First-principles data

r²SCAN+rVV10 predicts that ZB Zn0.67Mg0.33O containing aluminum dopants on 4.17% of cation sites and compensating cation vacancies at a site fraction of 2.08% (stress-free, one quasi-random Zn29Mg16Al2O48 cell) has a mean Bader charge of Mg of 1.73 e, a mean Bader charge of Zn of 1.27 e, a mean Bader charge of Al of 2.56 e and a mean Bader charge of O of -1.45 e.
r²SCAN+rVV10 predicts that antipolar orthorhombic Pbca Hf0.75Zr0.25O2 with a magnesium cation fraction of 6.25% and a compensating oxygen-vacancy concentration of 3.12% of O sites (stress-free, one quasi-random Hf23Zr7Mg2O62 cell) has a mean Bader charge of Mg of 1.77 e, a mean Bader charge of Hf of 2.73 e, a mean Bader charge of Zr of 2.68 e and a mean Bader charge of O of -1.37 e.